Simulation summary

* bare Mo(110) surface, C atom (bonded to 2 O, and to 2 Mo of the surface) of intact adsorbed CO2, θ = 0.89 nm⁻²: r2SCAN ΔSCF on r2SCAN+rVV10 geometries (remark: at best metastable, as a reacted form is lower) C 1s core-electron binding energy (CEBE) from E_F on a scale anchored to one measured line 285.56 eV
* gaseous GaMe3(NCMe), name: (acetonitrile)trimethylgallium: ωB97X-D3(BJ) zero-point energy E_ZP 4.199 eV
* pristine Cu(111), reaction Ru(EtCp)2 → Ru(EtCp)* + EtCp* (Ru(EtCp)2 = bis(ethylcyclopentadienyl)ruthenium) at a full inhibitor layer of benzenethiol (bound by PhSH → C6H5S* + ½ H2; 5.4 per nm²), less one molecule per cell,, cell footprint 1.48 nm²: rev-vdW-DF2//r2SCAN+rVV10 (remark: not checked against measurements; a surface atom is drawn up, over an unknown barrier; from a constrained structure, not a true saddle) saddle-point energy relative to the isolated reactants 3.31 eV, activation barrier from the adsorbed state 3.83 eV, shift of the transition-state energy by the inhibitor, inhibited less uninhibited surface, each at its best site 3.21 eV
* aqueous cleavage of the In-O bond of In(OH)2(H2O)-OZn(OH)(H2O)2 (a cluster model of an oxide of In, Ga, Zn or Sn, such as IGZO or ITO) by water, neat H₂O, hydrolytic route, 3 added explicit H₂O: LC-ωPBE-D3(BJ)/SMD//B3LYP-D4 (remark: this method missed its lab check; includes the metal's uptake of water; the metal may hold too few waters; forms with a further bridge, which can be much lower, were left out) Gibbs energy change ΔG for forming the prereaction complex from the separated reactants at 25 °C -8.9 kJ mol⁻¹, G(TS) − ΣG(isolated reactants) for In–O bond cleavage at 25 °C 30.9 kJ mol⁻¹, G(product complex) − G(separated reactants) at 25 °C 9.2 kJ mol⁻¹